Calculated properties

Crystal	System	Functional	Remark	Result
SiMe3(NHSiMe3) adsorbed on a free monolayer of WS2	adsorbed without dissociation, 0.72/nm²	ωB97M-V//r2SCAN+rVV10	not checked against measurements	adsorption energy E_ads (negative = exothermic) -0.66 eV
CH₄ on clean NiO(100)	adsorbed without dissociation, 0.73/nm²	rev-vdW-DF2//r2SCAN+rVV10	not checked against measurements; no Hubbard U	adsorption energy E_ads (negative = exothermic) -0.17 eV
methanol adsorbed on clean Ru(101̄0)	adsorbed without dissociation, 1.09/nm²	vdW-DF2	the same calculation in r2SCAN+rVV10 missed its lab check	adsorption energy E_ads (negative = exothermic) -0.70 eV
CoCp2 adsorbed on Si(100)-(2×1), with one NH2 and one H on each dimer, and every NH2 on the same side of the row	adsorbed without dissociation, 0.85/nm²	r2SCAN+rVV10	not checked against measurements	adsorption energy E_ads (negative = exothermic) -0.64 eV
chd adsorbed on Ir(111) precovered with 1.9 (EtCp) per nm²	1.61 nm² cell, chd: 1,3-cyclohexadiene	rev-vdW-DF2	this method missed its lab check on clean surfaces	E_ads (negative if bound) -2.12 eV
SiH2I2 adsorbed on bare GaN(10-10)	coverage 1.01 per nm², intact	r2SCAN+rVV10	not checked against measurements; at best metastable, as a reacted form is lower in r2SCAN+rVV10	adsorption energy E_ads (negative = exothermic) -1.03 eV
SiHCl₃ on NbSi₂(101̄2) with Si termination and an Br precoverage of 6.5 per nm²	supercell area of 1.53 nm²	r2SCAN+rVV10//rev-vdW-DF2	the same calculation in rev-vdW-DF2 missed its lab check on clean surfaces; the surface itself rearranges	E_ads (negative if bound) -0.37 eV
chd adsorbed on Mo(110) precovered with 2.3 (EtCp) per nm²	1.75 nm² cell, chd: 1,3-cyclohexadiene	rev-vdW-DF2	this method missed its lab check on clean surfaces	E_ads (negative if bound) -1.14 eV
BH₃(ads) on Pt(111)	-	RPBE//rev-vdW-DF2	the same calculation in rev-vdW-DF2 missed its lab check	E_ads (negative if bound) -1.69 eV
hexafluoroacetylacetone (enol) adsorbed on Ge(100)-(2×1), with one OH and one H on each dimer, and every OH on the same side of the row	adsorbed without dissociation, 0.78/nm²	RPBE-D3//r2SCAN+rVV10	not checked against measurements; at best metastable, as a reacted form is lower in r2SCAN+rVV10	adsorption energy E_ads (negative = exothermic) -0.50 eV
CO-precovered (7.4 nm⁻²), Al-terminated RuAl(100) with adsorbed Ru(CO)₄	supercell area of 1.07 nm²	RPBE//rev-vdW-DF2	the same calculation in rev-vdW-DF2 missed its lab check on clean surfaces; an adsorbed state may be short-lived	E_ads (negative if bound) -0.21 eV
atomic F adsorbed on Hf/N-terminated HfN(100)	-	optB88-vdW//rev-vdW-DF2	the same calculation in rev-vdW-DF2 missed its lab check	E_ads (negative if bound) -6.38 eV; energy of formation from HF(g) and H₂(g) -2.59 eV
SiHCl₃ on clean MgO(100)	adsorbed without dissociation, 0.71/nm²	rev-vdW-DF2//r2SCAN+rVV10	not checked against measurements; a bond of the surface opens	adsorption energy E_ads (negative = exothermic) -1.22 eV
AlI adsorbed on Al/Rh-terminated RhAl(110) precovered with 13.8 F per nm²	1.01 nm² cell	rev-vdW-DF2	this method missed its lab check on clean surfaces; the surface itself rearranges; the layer rearranges into a lower form than its reference; an adsorbed state may be short-lived; may include a further rebuilding of the surface; the layer is metastable	E_ads (negative if bound) -4.18 eV; ΔE_ads relative to the clean surface (positive = weaker adsorption) -1.08 eV
AlBr₂Cl on Al-terminated D0₂₃-ZrAl₃(110)	-	r2SCAN+rVV10//rev-vdW-DF2	the same calculation in rev-vdW-DF2 missed its lab check	E_ads (negative if bound) -2.40 eV; E_f (vs. Al(s), HBr(g), HCl(g), H₂(g)) -5.52 eV
Al(CH3CH(CH2)CH3)3 adsorbed on Al/Sc-terminated Al3Sc(111) precovered with 2.0 Me-amd per nm²	2.03 nm² cell, Me-amd: N,N'-dimethylacetamidinate	r2SCAN+rVV10//rev-vdW-DF2	the same calculation in rev-vdW-DF2 missed its lab check on clean surfaces	E_ads (negative if bound) -0.66 eV; ΔE_ads relative to the clean surface (positive = weaker adsorption) 0.93 eV
Ni(acac)2 adsorbed on Ni/Si-terminated NiSi(111) precovered with 3.9 CH3 per nm²	1.54 nm² cell, acac: acetylacetonate	rev-vdW-DF2	this method missed its lab check on clean surfaces	E_ads (negative if bound) -1.39 eV; ΔE_ads relative to the clean surface (positive = weaker adsorption) 1.07 eV
WOF₃ on Si-terminated tetragonal WSi₂(112) in the presence of preadsorbed oxygen (12.1 × 10¹⁴ atoms/cm²)	supercell area of 1.24 nm²	optB88-vdW//rev-vdW-DF2	the same calculation in rev-vdW-DF2 missed its lab check on clean surfaces; the surface itself rearranges; the layer rearranges into a higher form than its reference, and a lower one may exist; may include a further rebuilding of the surface	E_ads (negative if bound) -1.85 eV
acetic acid adsorbed on hydroxylated α-Al2O3(1-102), with 4.1 terminal OH and 4.1 bridging OH per nm²	coverage 0.82 per nm², intact	ωB97M-V//r2SCAN+rVV10	not checked against measurements; a bond of the surface opens	adsorption energy E_ads (negative = exothermic) -2.09 eV
O₃ on fluorinated rutile GeO₂(110) (5.6 terminal F and 5.6 bridging F per nm²)	adsorbed without dissociation, 0.93/nm²	rev-vdW-DF2//r2SCAN+rVV10	not checked against measurements; depends on the slab's thickness	adsorption energy E_ads (negative = exothermic) -0.20 eV
HCN adsorbed on Al/Co-terminated CoAl(110) precovered with 2.2 I per nm²	0.91 nm² cell	optB88-vdW//rev-vdW-DF2	the same calculation in rev-vdW-DF2 missed its lab check on clean surfaces	E_ads (negative if bound) -2.23 eV; ΔE_ads relative to the clean surface (positive = weaker adsorption) -0.06 eV
CoCp2 adsorbed on fluorinated bixbyite In2O3(111), with 3.4 bridging F per nm²	coverage 0.56 per nm², intact	r2SCAN+rVV10	not checked against measurements; a self-trapped state could be lower; the gap nearly closes, so it's sensitive to the cell and method; a bond of the surface opens	adsorption energy E_ads (negative = exothermic) -1.52 eV
iPrOH adsorbed on amorphous HfO2 with 6.7 F per nm²	adsorbed without dissociation, 0.84/nm²	HSE06-D3//r2SCAN+rVV10	not checked against measurements; one small patch, and a learned potential made the glass; the surface is metastable, as it has a lower form; a bond of the surface opens	adsorption energy E_ads (negative = exothermic) -1.63 eV
TiCpCl3 adsorbed on Al-terminated Al3Ti(110) precovered with 17.1 Al per nm²	1.4 nm² cell	rev-vdW-DF2	this method missed its lab check on clean surfaces	E_ads (negative if bound) -0.77 eV; ΔE_ads relative to the clean surface (positive = weaker adsorption) 0.16 eV
Si(CH3)3(OCH(CH2N(CH3)2)(CH3)) adsorbed on Cu(111)	-	optB88-vdW//rev-vdW-DF2	the same calculation in rev-vdW-DF2 missed its lab check	E_ads (negative if bound) -1.15 eV; E_form relative to CH₄, NH₃, H₂O, SiH₄ and H₂ gases 3.14 eV
NO adsorbed on Al/Cu-terminated η2-CuAl(001) (axes b < c < a)	-	rev-vdW-DF2	this method missed its lab check	E_ads (negative if bound) -2.65 eV; formation energy relative to NH₃(g), H₂O(g) and H₂(g) 1.56 eV
Si2H6 adsorbed on Si-terminated TaSi2(10-12) precovered with 7.9 Br per nm²	1.53 nm² cell	rev-vdW-DF2	this method missed its lab check on clean surfaces; the surface itself rearranges; it may split as it lands; the layer has a lower arrangement that the search missed; may include a further rebuilding of the surface	E_ads (negative if bound) -0.30 eV
CO(ads) on clean Ag(111)	adsorbed without dissociation, 0.87/nm²	rev-vdW-DF2	the same calculation in r2SCAN+rVV10 missed its lab check	adsorption energy E_ads (negative = exothermic) -0.29 eV